With r²SCAN, we obtain for Zr3Ni [Cmcm, No. 63] (spin polarization neglected) a theoretical density of 6.89 g/cc, a cohesive energy E_c of 5.58 eV/atom and a density of states at the Fermi energy of 1.11 per eV per atom.